Computed values

transition-state theory on optB88-vdW//r2SCAN+rVV10 run on m-HfO2(-111) with surface chlorine in both bridging (6.9 nm⁻²) and terminal (2.3 nm⁻²) positions, reaction Cl* + Hf(OtBu)4 → OtBu* + HfCl(OtBu)3 (Hf(OtBu)4 = tetrakis(tert-butoxo)hafnium), lateral cell area 1.31 nm², under 10 Pa of gas (remark: r2SCAN+rVV10 missed its lab check on sticking probabilities; a higher saddle may lie on the way; crowded by its periodic images; includes the strain of a crowded layer) finished: Arrhenius activation energy of the reaction from the adsorbed state (250 °C) = 2.05 eV, log10 of the rate constant of the reaction from the adsorbed state in s⁻¹ (250 °C) = -11.1, log10 of the reverse rate constant in s⁻¹ (250 °C) = -11.1, log10 of the reaction probability per collision (250 °C) = -18.8